DFT results

La, (0001) thin film, about 9 Å thick by LDA => density of electronic states g(E) within roughly 0.2 eV on either side of the Fermi level 1.953 states/eV per atom
Pd, Pt substitutional (Pt_Pd), 1 in 27 by LDA (VWN) (remark: doubtful) => density of electronic states g(E) within roughly 0.4 eV on either side of the Fermi level 1.567 states/eV per atom
(1 0 0)-oriented Al3P2As surface in Imm2, No. 44, 5.9 Å film by HSE06 => theoretical minimum direct band gap 1.177 eV
CdI2-type SnSe2, ultrathin sheet, 2 layers by HSEsol => theoretical minimum direct band gap 1.536 eV; vs experimental value: bulk SnSe2 (CdI2 type, P-3m1): smallest direct gap 1.62 eV (single crystal, 300 K, forbidden direct transitions, optical absorption edge)
SnSi2Ge3 in Imm2, No. 44 by PBE => ΔEf 0.06 eV/atom
ordered WS0.25Se1.75 in Pm, No. 6, substitutional Bi impurity at the Se site (Bi_Se) (site 6 of 7), 14.3% Bi by PBE+D3(BJ) => lattice constant a 5.683 Å, b lattice parameter 3.242 Å, c-axis lattice parameter 13.23 Å, ⟨dNN⟩ (dopant site, 3-fold coordination) 2.928 Å, atomic volume change ΔΩ/Ω0 3.787 %
ZnSnO3 in R32, No. 155, substitutional Ag impurity at the Zn site (Ag_Zn), 25% Ag by PBE+D3(BJ) => net spin magnetisation per cell 1.031 Bohr magnetons, maximum atom-resolved spin moment 0.393 Bohr magnetons
(1 1 0)-oriented SrCaPBr surface in P4/mmm, No. 123, 9.2 Å film by HSE06 => theoretical E_gap 1.31 eV
WO3 in Cmcm by PBEsol => Hill shear modulus 70.20 GPa, Hill-averaged Young's modulus 184.6 GPa, Poisson's ratio (Voigt–Reuss–Hill average) 0.315, longitudinal wave velocity of the polycrystalline aggregate 6.130 km/s, vt (polycrystal) 3.186 km/s, Debye temperature from elastic wave velocities 441.3 K; vs experimental value: WO3 (phase not stated): Debye temperature 380 K (1 to 55 K, calorimetric, heat capacity)
Ca3In2As4 in Pnnm, No. 58 by HSE06@PBE => theoretical E_gap 0.82 eV
CdAs2O6 in P-31m by PBEsol => ΔEf -1.36 eV/atom
CoAsP in P2_1, No. 4 by PET-OMat-S (machine-learned potential) => volume per atom 14.4 Å3/atom
ScHf2C3 in P-3m1, No. 164 by PBEsol => density of electronic states g(E) within roughly 0.4 eV on either side of the Fermi level 0.316 states/eV per atom
ordered W0.5Mo0.5Te2 in P-6m2, No. 187 by PBE0@PBE => theoretical widest band gap in the vicinity of the Fermi level 1.804 eV, theoretical energy gap between occupied and unoccupied states 1.804 eV
AgGaTe2 in I-42d, No. 122 by MS2 (remark: doubtful: it includes the strain energy of another functional's geometry) => ΔEf -0.23 eV/atom; vs experimental value: formation enthalpy -140.2 kJ/mol, or -0.3633 eV/atom
(0 1 0)-oriented NaAgH2F4 surface in C2/m, No. 12, 8.8 Å film by LDA (remark: doubtful: it includes the strain energy of another functional's geometry) => γ_surf 0.30 J/m^2
(1 0 0)-oriented K2NiAs2 surface in Cmcm, No. 63, 12.8 Å film by PET-OMat-S+D3(BJ) (machine-learned potential) => γ_surf 0.46 J/m^2
ordered Ga0.5Al0.5As in P1, No. 1, substitutional Si impurity at the Ga site (Si_Ga) (site 1 of 3), 1 in 6 by PET-OMat-S (machine-learned potential) => substitution energy 1.09 eV
ordered AlP0.8As0.2 in R3m, No. 160, substitutional C impurity at the P site (C_P) (site 1 of 4), 1 in 12 by r2SCAN (remark: doubtful: it includes the strain energy of another functional's geometry) => substitution energy 2.57 eV
SrCa2AsBr3 in P4/mmm by WC => effective mass of electrons 0.41 m₀
Hf4SnGeSi2O16 in P-4m2, neutral O vacancy (site 2 of 4), 24-atom cell by PBE0@PBE => theoretical widest band gap in the vicinity of the Fermi level 4.240 eV, theoretical energy gap between occupied and unoccupied states 4.240 eV
MoRe3S4Te4 in R3m, No. 160, substitutional P impurity at the S site (P_S) (next to 3 Re), 1 in 8 by PET-OMat-S (machine-learned potential) => substitution energy 0.76 eV
(1 0 0)-oriented PdNiSi2 surface in Pmn2_1, No. 31, 3.4 Å film by PBEsol (remark: doubtful) => density of electronic states g(E) within roughly 0.2 eV on either side of the Fermi level 0.478 states/eV per atom
(1 0 0)-oriented Si3GeSn2 surface in I-4m2, No. 119, 8.3 Å film, hydrogen-capped by HSEsol => electron affinity (EA) 3.42 eV